Q: What does DFT-r2SCAN give for a Sn-for-Ca substitution in cubic CaF₂?
A: The Bader charge on Sn for defect charge state q = +2 is 2.84 e, the Bader charge on Sn for defect charge state q = 0 is 1.68 e, the Bader charge on Sn for defect charge state q = -2 is 0.29 e, the Bader charge on Sn for defect charge state q = -3 is -0.47 e and the Bader charge on Sn for defect charge state q = -4 is -1.17 e.

Q: What does DFT-r2SCAN give for Sn on Ge's site in zinc-blende GeSi [F-43m]?
A: The Bader charge on Sn for defect charge state q = 0 is 0.17 e.